Al2Nb2Ti3C3 (No. 166), neutral titanium-on-niobium antisite defect (Ti_Nb), 40-atom cell, μ_i = μ_i(pure element) by MACE-MPA-0 (machine-learned potential) → formation energy -0.25 eV
In2GaPAs2 (Pm), neutral In-on-Ga antisite (next to 3 As and 1 P), 24-atom cell, from the pure elements by vdW-DF3-opt2 (remark: doubtful: it includes the strain energy of another functional's geometry) → formation energy 0.22 eV
Sn2Al2Ba (No. 129), neutral missing barium atom (V_Ba), 30-atom cell, μ_i = μ_i(pure element) by SevenNet-0 (machine-learned potential) (remark: doubtful: it relaxed to a cell whose proportions differ from the given one's by over 8%) → formation energy 2.24 eV
AuKS3 (No. 15), neutral missing potassium atom (V_K), 30-atom cell, μ_i = μ_i(pure element) by PET-OMAD-S (machine-learned potential) → formation energy 2.65 eV
GaSe, neutral gallium-on-selenium antisite defect (Ga_Se) in a sheet, 36-atom simulation cell, Ga-rich chemical potentials by PET-OMat-S (machine-learned potential) → formation energy 1.64 eV
PtSn4Se10 (No. 164), neutral missing tin atom (V_Sn) (site 2 of 2), 45-atom cell, μ_i = μ_i(pure element) by rev-vdW-DF2 (remark: doubtful: it includes the strain energy of another functional's geometry) → formation energy 4.27 eV
Rh7W (No. 225), neutral boron interstitial defect (B_i), 32-atom simulation cell, Rh-rich chemical potentials by BLYP (remark: doubtful: it includes the strain energy of another functional's geometry) → formation energy 1.07 eV
ordered CdS0.6Se0.4 (No. 71), neutral missing sulfur atom (V_S) (site 2 of 2), 30-atom cell, μ_i = μ_i(pure element) by hybrid DFT (HSE06) (remark: doubtful: it includes the strain energy of another functional's geometry) → formation energy 2.56 eV
CdTlAsBr6 (No. 149), neutral bromine self-interstitial (Br_i), 27-atom cell, μ_i = μ_i(pure element) by BLYP (remark: doubtful: it includes the strain energy of another functional's geometry) → formation energy 1.58 eV
Pd5PtY2 (No. 55), neutral krypton interstitial defect (Kr_i), 32-atom cell, μ_i = μ_i(pure element) by DFT (r2SCAN) (remark: doubtful: it includes the strain energy of another functional's geometry) → formation energy 9.46 eV
SnAl3IrY3Ge (No. 143), neutral germanium-on-aluminum antisite defect (Ge_Al), 27-atom cell, μ_i = μ_i(pure element) by BEEF-vdW (remark: doubtful: it includes the strain energy of another functional's geometry) → formation energy 0.82 eV
Zr3Ge2SiN8 (No. 44), neutral missing nitrogen atom (V_N) (next to 1 Ge and 3 Zr), 28-atom cell, μ_i = μ_i(pure element) by DFT (LDA) (remark: doubtful: it includes the strain energy of another functional's geometry) → formation energy 3.16 eV
K2AgCoH6 (P-3m1), neutral Ag-on-K antisite, 30-atom cell, from the pure elements by DFT (LDA) (remark: doubtful: it includes the strain energy of another functional's geometry) → formation energy 2.43 eV
La8SiSb5 (No. 82), neutral lanthanum self-interstitial (La_i), 28-atom cell, μ_i = μ_i(pure element) by DFT (PBEsol) → formation energy 1.93 eV
RuCaB (No. 129), neutral missing boron atom (V_B), 24-atom cell, μ_i = μ_i(pure element) by MACE-MPA-0 (machine-learned potential) → formation energy 2.07 eV
Rh3CaO4 (No. 223), neutral missing oxygen atom (V_O), 32-atom cell, μ_i = μ_i(pure element) by hybrid DFT (HSE06) (remark: doubtful: it includes the strain energy of another functional's geometry) → formation energy 3.72 eV